Simulation summary

compound & case & method & remark & energy of the activated complex relative to the reactant in the gas phase [eV] \\
\hline
splitting of surface-bound CH3CH(CH3)OH into surface-bound CH3C(CH3)OH and one hydrogen adatom on ruthenium (0001) precovered with methylcyclopentadienyl at an areal density of 1.9 nm⁻² & 1.59 nm² cell & r2SCAN+rVV10//rev-vdW-DF2 & the same calculation in rev-vdW-DF2 missed its lab check on clean surfaces' barriers; any barrier to entering the layer is left out & -0.03 \\
RhH(PF3)4* → Rh(PF3)4* + H* on Rh(111) precovered with 7.6 O/nm² & 1.57 nm² cell & rev-vdW-DF2 & this method missed its lab check on clean surfaces' barriers; the layer has a lower arrangement that the search missed; the search may have missed a lower arrangement of the layer & 0.28 \\
the reaction HCHO* → CH2* + O* on Mo(110) precovered with 3.6 PF3 per nm² & 1.12 nm² cell & optB88-vdW//rev-vdW-DF2 & the same calculation in rev-vdW-DF2 missed its lab check on clean surfaces' barriers; any barrier to entering the layer is left out & -1.99 \\
surface dissociation of HI* to H* + I* on Ir(111) precovered by iodine (5.8 atoms nm⁻²) & 1.03 nm² cell & optB88-vdW//rev-vdW-DF2 & the same calculation in rev-vdW-DF2 missed its lab check on clean surfaces' barriers; any barrier to entering the layer is left out & -0.69 \\